Computed values

compound	system	method	remark	result
rutile TiO2 with 1 Sc for Ti and 1 Ta for Ti in 16 formula units	lowest arrangement found, stress-free, space group Fmm2	r2SCAN+rVV10	not checked against measurements; its symmetry isn't settled	mean bond length of Ti 1.957 Å; shortest bond of Ti 1.889 Å; effective coordination number of Ti 5.9; largest displacement of Ti from its ideal site 0.07 Å; mean bond length of Ta 1.972 Å; shortest bond of Ta 1.949 Å
gaseous SiCl2(OH2)⁺	doublet, cation of: aquadichlorosilicon	ωB97X-D3(BJ)	-	Si-Cl distance (center to ligand) 1.993 Å; Si-O distance 1.854 Å; Cl-Si-Cl angle 118 degrees; Cl-Si-O angle 100 degrees